We ran rev-vdW-DF2 on Sc in place of one Al atom 4.2 Å below the Al/Ni-terminated NiAl(110) surface and found that its height of the scandium atom over the uppermost atoms of the pristine surface is -4.11 Å, its Sc displacement from the ideal lattice site is 0.06 Å, its distance from the scandium atom to its nearest nickel neighbor is 2.56 Å, its distance from the scandium atom to its nearest aluminum neighbor is 2.90 Å, its atoms-in-molecules (AIM) charge of scandium is 1.34 e and its largest atomic displacement in the host lattice is 0.13 Å.